Computed values

CHGNet 0.3.0 (machine-learned potential) predicts that tetragonal Ba₂NiCrO₆ [P4/mmm] (remark: doubtful: it relaxed to a cell whose proportions differ from the given one's by over 8%) has a second-order elastic constant C44 of 50.59 GPa, an isotropic Poisson ratio (VRH) of 0.307, a longitudinal wave speed cL in a polycrystal of 5.113 km/s, a vt (polycrystal) of 2.698 km/s and a Debye temperature from elastic constants of 380.7 K. SevenNet-l3i5 (machine-learned potential) gives tetragonal Cu₂GaN₂I [I-4m2] a second-order elastic constant C44 of 22.41 GPa. PBEsol gives YLu2F9 [P-3m1] a second-order elastic constant C44 of 23.07 GPa. optB88-vdW gives W a second-order elastic constant C44 of 141.1 GPa, an isotropic Poisson ratio (VRH) of 0.291, a longitudinal wave speed cL in a polycrystal of 5.125 km/s, a vt (polycrystal) of 2.783 km/s and a Debye temperature from elastic constants of 366.2 K. In the lab, W (Im-3m) shows a C44 of 152.7 GPa (single crystal, 293 K, ultrasonic), a Poisson's ratio of 0.28 (bcc), a longitudinal speed of sound of 5.41 km/s (bulk (plate) velocity, drawn), a transverse speed of sound of 2887 m/s (293 K, annealed) and a Debye temperature of 315 K (calorimetric, fit at T near theta/2). SevenNet-l3i5 (machine-learned potential) gives tetragonal Ni₃Os [I4/mmm] a second-order elastic constant C44 of 144.6 GPa, an isotropic Poisson ratio (VRH) of 0.360, a longitudinal wave speed cL in a polycrystal of 5.984 km/s, a vt (polycrystal) of 2.798 km/s and a Debye temperature from elastic constants of 413.6 K. SevenNet-0 (machine-learned potential) predicts that tetragonal Sc₂Te₂Se [I-4m2] has a second-order elastic constant C44 of 8.19 GPa, an isotropic Poisson ratio (VRH) of 0.383, a longitudinal wave speed cL in a polycrystal of 3.733 km/s, a vt (polycrystal) of 1.626 km/s and a Debye temperature from elastic constants of 175.2 K. PET-OMAD-S (machine-learned potential) gives rhombohedral CsKF₂ [R-3m] (at a pressure of 2 GPa) a second-order elastic constant C44 of 22.34 GPa, an isotropic Poisson ratio (VRH) of 0.314, a longitudinal wave speed cL in a polycrystal of 3.722 km/s, a vt (polycrystal) of 1.939 km/s and a Debye temperature from elastic constants of 234.4 K. SevenNet-l3i5 (machine-learned potential) gives rhombohedral In₂GaAlO₆ [R3] a second-order elastic constant C44 of 70.19 GPa, an isotropic Poisson ratio (VRH) of 0.313, a longitudinal wave speed cL in a polycrystal of 6.730 km/s, a vt (polycrystal) of 3.514 km/s and a Debye temperature from elastic constants of 522.9 K.